MgZnGe2O6 [R3] by RPBE (remark: doubtful) => hole mass (harmonic mean over directions) 2.901 m_e
GeSi2N4 [Pm] by DFT-PBEsol => lattice constant a 7.758 Å, lattice constant b 2.967 Å, lattice constant c 7.766 Å, density 3.957 g/cm³, mean distance to the nearest neighbour 1.754 Å, β of the conventional cell 119.8 °